Within r2SCAN+rVV10, a free-standing (011) film of 4 cation layers cut from polar orthorhombic (Pca21) Hf0.5Zr0.5O2 (polar axis c, Hf and Zr in alternate planes, bare) (remark: not checked against measurements; it may have no barrier to the lower form; only metastable; the k-mesh can miss a band edge) is found to have an electron affinity χ of the positively poled surface, referenced to the bulk conduction band minimum of 1.69 eV and an EA (bulk band edge, negative polar face) of 2.19 eV. Within ωB97M-V/C-PCM//B3LYP-D4, Si-H scission by F⁻ (aq., Si(SiH$_3$)F$_2$-H cluster for Si) (3 further explicit waters, etchant at 1 mol/L, associative path) (remark: this method missed its lab check) is found to have a Δ‡G at 25 °C (greatest increase from the reactants or any preceding local minimum, counting those off the path) of 89.8 kJ mol⁻¹ and a common logarithm of the transition-state theory (TST) rate per bond per second in 1 molar etchant at 25 °C of -2.9. Within r2SCAN + T-matrix and Boltzmann transport, a $\mathrm{W_{Si}}$ center in Si (neutral, 2 unpaired electrons, 1e20 defects/cm³) (remark: this method missed its lab check; leaves out scattering by the defect's spin or reorientation) is found to have an average inverse relaxation time for phonon-defect scattering at 1 THz of 1.3 ns⁻¹, an average inverse relaxation time for phonon-defect scattering at 1.5 THz of 14 ns⁻¹, an average inverse relaxation time for phonon-defect scattering at 2 THz of 330 ns⁻¹, an average inverse relaxation time for phonon-defect scattering at 3 THz of 89 ns⁻¹, an average inverse relaxation time for phonon-defect scattering at 4 THz of 150 ns⁻¹ and an average inverse relaxation time for phonon-defect scattering at 6 THz of 110 ns⁻¹. the gas-phase reaction P(NMe2)3 + HF → PF(NMe2)2 + HNMe2 was studied in transition-state theory on r2SCAN-D4//PBE0-D3(BJ) (remark: not checked against measurements; the barrier from the reactants' complex may be much higher), where its log10(k$_{obs}$/s⁻¹) under pseudo-first-order conditions, 100 Pa co-reactant, 200 °C equals -2.5, its log10(k$_{obs}$/s⁻¹) under pseudo-first-order conditions, 100 Pa co-reactant, 300 °C equals -1.6 and its log10(k$_{obs}$/s⁻¹) under pseudo-first-order conditions, 100 Pa co-reactant, 400 °C equals -1.0. The recoil ejection of H from the surface of initially adsorbate-free W(110) slab with H added at an areal density of 3.5 nm⁻² (kick along the outward normal to the H atom, which has 3 H-W bonds to the surface and is outermost, 0.85 nm² cell at 0 K) was studied in RPBE on r2SCAN geometries (remark: the same calculation in r2SCAN missed its lab check on differences between elements' cohesive energies), where its energy to remove a neutral H atom to infinity without relaxation equals 2.96 eV. A Ga atom (bonded to 5 O; 3.22 Å from the defect) at an O vacancy holding two H (charge +2; as one H on metal and a hydroxyl; the missing O was bonded to 3 Ga; nearest metals Ga at 1.8 Å, Ga at 1.9 Å, Ga at 2.2 Å, Ga at 2.8 Å and Ga at 2.9 Å) in amorphous Ga2O3 was studied in HSE06 on r2SCAN geometries (remark: such values missed their lab check; a learned potential made the glass), where its ⁷¹Ga quadrupolar coupling constant C_Q equals -8.3 MHz. amorphous InGaZnO$_4$ containing an F_i defect (at a site where it rests at charge -1 as a fluoride ion, with F bonded to Ga at 1.91 Å, Zn at 2.09 Å, Fermi level at the conduction band minimum, against ½F2) was studied in HISS (remark: a learned potential made the glass; not checked against measurements; one site in one model), where its ΔE$_f$ (charge -1) equals -3.92 eV. Al_4 cluster on α-cristobalite SiO$_2$(101) with 4.9 single silanols per nm² (unreacted with the surface) was studied in rev-vdW-DF2 (remark: the same calculation in r2SCAN+rVV10 missed its lab check; may include a change of the surface itself; rests on an intact structure that is metastable against reacting with the surface; the flat form isn't level), where its energy of the heaped or upright form less the flat-lying form equals -0.15 eV. Within r2SCAN+rVV10, initially bare bixbyite In2O3(111), after adsorbing 10.1 HBr per nm² (1.78 nm² cell) (remark: a rebuilt layer, which a real surface needn't reach) is found to have a number of cleaved back bonds in the supercell of 15. Within LAK on r2SCAN geometries, an O atom (bonded to 1 In and 2 Ga; 3.12 Å from the defect) at interstitial H (charge -1; as a hydroxyl; nearest metals Zn at 2.3 Å, In at 2.5 Å, Ga at 2.6 Å, In at 2.8 Å and In at 3.4 Å) in amorphous indium gallium zinc oxide with an atomic ratio of In:Ga:Zn = 3:2:1 (remark: such values missed their lab check; a learned potential made the glass; it may ionize in a larger cell; metals trap two of the electrons, and in HSE06 such forms are almost never as stable as charge +1) is found to have a ¹⁷O quadrupole coupling constant (C_Q) of 5.22 MHz. an intermediate in the gas-phase ligand metathesis TaF$_5$ + Al(C$_2$H$_5$)$_3$ → Ta(C$_2$H$_5$)F$_4$ + Al(C$_2$H$_5$)$_2$F (singlet, with both the old and the new bonds) was studied in ωB97M-V//ωB97X-D3(BJ) (remark: not checked against measurements), where its ΔH_298 with respect to the isolated reactants equals -113.6 kJ mol⁻¹. C14 Laves phase Na$_2$Cs (P6$_3$/mmc, No. 194) (r2SCAN structure) was studied in LAK + Boltzmann transport with a constant mean free path (remark: the same calculation in r2SCAN missed its lab check), where its ordinary Hall coefficient R$_0$ at 295 K in a weak field parallel to a (negative for electron-like carriers) equals -9.06 ×10⁻¹⁰ m³/C, its initial slope dρ_H/dB of the ordinary Hall resistivity at 295 K for B ∥ c (negative if electron-like) equals 0.090 ×10⁻¹⁰ m³/C and its direction-averaged ordinary low-field Hall coefficient R$_H$ at 295 K (negative for electrons) equals -6.01 ×10⁻¹⁰ m³/C. Within harmonic transition-state theory on RPBE//rev-vdW-DF2, *NHN → *N$_2$ + *H over Mo(110) is found to have a log10(k$_f$/s⁻¹) at 200 °C of 2.4, a log10(k$_f$/s⁻¹) at 300 °C of 4.3, a log10(k$_f$/s⁻¹) at 400 °C of 5.7 and a common logarithm of the rate constant of the back reaction in s⁻¹ per site, at 300 °C and unit coverages of -0.2. Within ωB97M-V//r2SCAN+rVV10, the reaction OH* + OctSH → C8H17S* + H2O (OctSH = 1-octanethiol) on amorphous Al$_2$O$_3$ surface with an OH density of 7.2 nm⁻² (2.22 nm² cell) (remark: not checked against measurements; one patch of a glass that a learned potential made; the slab has a lower form) is found to have an energy change of reaction from isolated reactants to adsorbed products of -0.53 eV, an E(separated products) − E(separated reactants) of -0.12 eV, a reaction energy between isolated reactants and isolated products, surface annealed of -0.26 eV and a product desorption energy of 0.41 eV. An unsupported 0.44-nm-thick nanosheet with (100) faces, made of CoSi (P2$_1$3, No. 198) (8 atomic layers, both faces Co/Si-terminated and cut 0.87 Å above the next Co/Si layer) was studied in RPBE on rescaled r2SCAN geometries (remark: this method missed its lab check on elements' work functions; the relaxation wasn't fully converged), where its work function Φ equals 4.50 eV. The reaction [C7H5O2]* + Ru(EtCp)2 → EtCp* + [C7H5O2]Ru(EtCp) (Ru(EtCp)2 = bis(ethylcyclopentadienyl)ruthenium) at a full inhibitor layer of benzoic acid (bound by PhCOOH + NH2* → C7H5O2* + NH3; 4.3 per nm²), less one molecule per cell, on a-Si$_3$N$_4$ surface bearing 4.3 NH$_2$ groups and 4.3 NH groups per nm² (1.16 nm² cell, gas at 10 Pa) was studied in transition-state theory on HSE06-D3(BJ)//r2SCAN+rVV10 (remark: not checked against measurements; from a constrained structure, not a true saddle; its edge-sharing tetrahedra may be unusually reactive; one patch of a glass that a learned potential made; the final products' energy is unknown; the slab has a lower form; with estimated vibrations), where its log10 of the site-normalised net rate (s⁻¹) at 150 °C, parallel reactions not considered equals -78.3, its log10 of the site-normalised net rate (s⁻¹) at 250 °C, parallel reactions not considered equals -63.7 and its log10 of the site-normalised net rate (s⁻¹) at 350 °C, parallel reactions not considered equals -53.6. The initial uptake of RuO4 after the inhibitor pyridine (100 Pa; a layer with a one-molecule gap in each cell wherever it stays) on clean (100) face of TiN versus amorphous Si$_3$N$_4$ carrying 4.3 NH$_2$ and 4.3 NH groups per square nanometer (precursor at 10 Pa) was studied in transition-state theory on r2SCAN+rVV10 (no better than guessing on published processes) (remark: this method missed its lab check on sticking probabilities; first steps on ideal surfaces, not a film's selectivity; one patch of a glass that a learned potential made; the limits are for a further step that takes 1 s or no time; the slab has a lower form; this approach missed its lab check on selectivity; uptake on TiN(100) may be too high), where its lower-bound estimate of the decadic logarithm of the uptake-rate ratio of TiN(100) to Si$_3$N$_4$ at 150 °C equals 7.5, its lower-bound estimate of the decadic logarithm of the uptake-rate ratio of TiN(100) to Si$_3$N$_4$ at 250 °C equals 6.9, its lower-bound estimate of the decadic logarithm of the uptake-rate ratio of TiN(100) to Si$_3$N$_4$ at 350 °C equals 6.4, its log10(r_TiN(100)/r_Si$_3$N$_4$) upper bound (150 °C) equals 10.4, its log10(r_TiN(100)/r_Si$_3$N$_4$) upper bound (250 °C) equals 9.2 and its log10(r_TiN(100)/r_Si$_3$N$_4$) upper bound (350 °C) equals 8.4. Within r2SCAN meta-GGA, TaN (P-6m2, No. 187) (WC-type structure, in compression along [0001], other stresses relaxed) is found to have a lateral strain ε$_{lat}$ normal to the plane containing the load axis and [2-1-10] at 12% longitudinal compressive strain of 2.6 %, a lateral strain ε$_{lat}$ normal to the plane containing the load axis and [2-1-10] at 14% longitudinal compressive strain of 3.2 %, a lateral strain ε$_{lat}$ normal to the plane containing the load axis and [2-1-10] at 16% longitudinal compressive strain of 3.8 %, a lateral strain ε$_{lat}$ normal to the plane containing the load axis and [2-1-10] at 18% longitudinal compressive strain of 4.5 % and a lateral strain ε$_{lat}$ normal to the plane containing the load axis and [2-1-10] at 20% longitudinal compressive strain of 5.3 %. A neutral C atom on Si's site in clean Si(001)-2×1, calculated in a cell of four dimers (1.18 nm² cell) was studied in r2SCAN+rVV10 (remark: its k-points omit Γ, so the gap may be too wide), where its highest occupied level of the slab (with C in the top atomic layer, relative to vacuum) equals -5.20 eV, its lowest unoccupied level of the slab (with C in the top atomic layer, relative to vacuum) equals -4.76 eV, its highest occupied level of the slab (with C in the second atomic layer, relative to vacuum) equals -5.25 eV and its lowest unoccupied level of the slab (with C in the second atomic layer, relative to vacuum) equals -4.98 eV. Within r2SCAN meta-GGA, the asymmetric 22.6° grain boundary (13 -11 3)/(7 13 -9) (Σ13) in fcc Rh (remark: not checked against measurements) is found to have a specific grain boundary energy of 1.33 J m-2. An In atom (bonded to 5 O; 2.70 Å from the defect) at interstitial H (charge +1; as a hydroxyl; nearest metals Zn at 2.7 Å, In at 2.7 Å, In at 2.9 Å, Zn at 3.0 Å and In at 3.2 Å) in a-InZnO (In:Zn = 2:1) was studied in HSE06 on r2SCAN geometries (remark: such values missed their lab check, which had only other elements; a learned potential made the glass; the sign means little, as η is near 1), where its ¹¹⁵In C_Q equals -225 MHz. Within r2SCAN+rVV10//rev-vdW-DF2, *CF$_4$ → *CF$_3$ + *F over Cu(111) (remark: not checked against measurements) is found to have a ΔE of reaction with adsorbates at infinite separation of -0.05 eV. gas-phase ligand exchange between BBr$_3$ and SiH$_2$Cl$_2$ to form BBr$_2$Cl and SiH$_2$BrCl was studied in CCSD(T)//ωB97X-D3(BJ) (remark: not checked against measurements; its basis overbinds saddles with such heavy atoms, so the barrier is probably too low), where its ΔH‡ (298 K, singlet path, vs. separated reactants) equals 111.3 kJ mol⁻¹. The reaction O-H* + Hf(MeCp)2Me(OMe) → O-Hf(MeCp)2Me* + MeOH (Hf(MeCp)2Me(OMe) = methoxo(methyl)bis(methylcyclopentadienyl)hafnium) at a full inhibitor layer of aniline (bound by aniline + OH* → C6H6N* + H2O; 4.2 per nm²), less one molecule per cell, on amorphous HfO$_2$ surface with an OH density of 6.7 nm⁻² (1.19 nm² cell, gas at 10 Pa) was studied in transition-state theory on HSE06-D3(BJ)//r2SCAN+rVV10 (remark: not checked against measurements; a surface atom is drawn up, over an unknown barrier; an unconfirmed saddle; one patch of a glass that a learned potential made; with estimated vibrations), where its log10 of the site-normalised net rate (s⁻¹) at 150 °C, parallel reactions not considered equals -20.6, its log10 of the site-normalised net rate (s⁻¹) at 250 °C, parallel reactions not considered equals -17.5 and its log10 of the site-normalised net rate (s⁻¹) at 350 °C, parallel reactions not considered equals -15.3. The reaction O-[C3H9Si]* + HfCl4 → O-HfCl3* + [C3H9Si]Cl at a full inhibitor layer of (dimethylamino)trimethylsilane (bound by SiMe3(NMe2) + H* → SiC3H9* + C2H7N; 3.0 per nm²) on hydroxylated monoclinic ZrO2(-111), with 4.5 bridging OH per nm² (1.33 nm² cell, gas at 10 Pa) was studied in transition-state theory on optB88-vdW//r2SCAN+rVV10 (remark: not checked against measurements; from a constrained structure, not a true saddle; the top may be a constrained point on the way into the layer; with estimated vibrations), where its Arrhenius activation energy at 250 °C, relative to the adsorbed state equals 0.99 eV, its log10 of the first-order rate constant for reaction of the adsorbed species, in s⁻¹, at 250 °C equals 3.1, its log10 k$_r$ (reverse reaction, k$_r$ in s⁻¹) at 250 °C equals 3.4 and its log10 of the reaction probability per surface collision at 250 °C equals -10.0. Ag segregant at the Al-terminated Cu(111)/α-Al$_2$O$_3$(0001) coincidence interface (substituting for Cu 1.4 Å from the interface plane, one solute atom per 0.72 nm², matched at 13:4 surface cells, rotated by 13.9°, Al2O3 strained by -4.2% and -4.2%) was studied in r2SCAN meta-GGA (remark: not checked against measurements; an idealized interface, with no sites tried inside the Al2O3; the cell's two interfaces act on each other across the thin layer), where its energy change on moving the solute from a substitutional site in bulk Cu to the segregation site equals -0.43 eV. Within transition-state theory on r2SCAN+rVV10, the reaction Si2H6(g) → SiH3* + SiH3* (dissociative adsorption) at the two atoms of one dimer (bare Si and bare Si) on H-terminated Si(001)-(2×1) apart from the reaction site, with one subsurface Ge atom directly below the reaction site (2.36 nm² cell) (remark: this method missed its lab check on barriers) is found to have a log10 of the rate in s⁻¹ per unoccupied site for gas-phase reactant at 1 Torr crossing the barrier at 400 °C of 0.9, a log10 of the rate in s⁻¹ per unoccupied site for gas-phase reactant at 1 Torr crossing the barrier at 600 °C of 1.1, a log10 of the rate in s⁻¹ per unoccupied site for gas-phase reactant at 1 Torr crossing the barrier at 800 °C of 1.3, a log10 of the rate in s⁻¹ per unoccupied site for gas-phase reactant at 1 Torr crossing the barrier at 1000 °C of 1.4, a lg(k/s⁻¹), adsorbed state → TS, at 400 °C of 8.7 and a lg(k/s⁻¹), adsorbed state → TS, at 600 °C of 9.6. Within PBEsol ΔSCF on r2SCAN geometries, the $\mathrm{V_{N}}$-$\mathrm{F_{O}}$ complex in Si$_2$N$_2$O (Cmc2$_1$, No. 36) (charge -2, atom: F with 1 Si at 1.71 Å, part of the defect) (remark: such values missed their lab check, which had only other elements) is found to have a ΔE$_B$(F 1s) relative to F_O (q = +1) of -5.80 eV. Within ωB97M-V/SMD//B3LYP-D4 with no outer waters, [Ce(H2O)8]3+ + Cl- = [CeCl(H2O)7]2+ + H2O (aqueous) (remark: this method missed its lab check; the method's mean absolute error on like measurements is 8.1 log units) is found to have a lg K for complex formation at 25 °C of 5.7 and a standard molar Gibbs energy of reaction at 25 °C of -32.7 kJ mol⁻¹. monoclinic (P21/c) ZrO2 with Al on 18.8% of the cation sites and compensating vacancies on 4.69% of the O sites (stress-free, one quasi-random Zr26Al6O61 cell) was studied in r2SCAN+rVV10 (remark: not checked against measurements), where its bulk modulus (Voigt–Reuss–Hill average) equals 180 GPa and its Hill average of the shear modulus, μ$_H$ equals 79 GPa. the gas-phase electron-impact dissociative ionization Ag(C$_2$H$_4$) + e⁻ → Ag⁺ + C$_2$H$_4$ + 2e⁻ was studied in CCSD(T)//ωB97X-D3(BJ) (remark: not checked against measurements), where its thermochemical reaction threshold ΔE(0 K) equals 7.65 eV. decomposition of adsorbed CH$_2$C(O)O to adsorbed CH$_2$ and adsorbed CO$_2$ on the Co(0001) surface was studied in rev-vdW-DF2 (remark: this method missed its lab check), where its barrier height from the adsorbed reactant to the transition state equals 0.67 eV.